Q: What does PBEsol give for Ca2SiTe4 [I-42m]?
A: The lowest optical phonon at the zone centre (negative if imaginary) is 20.71 cm⁻¹, the mean electronic relative permittivity is 5.703 and the long-wavelength refractive index (mean over directions) is 2.388.

Task: estimate the r²SCAN+SOC result for Pb3AuBa [I4mm] (fixed BaAuIn3 cell).
Answer: calculated band gap 0.0 eV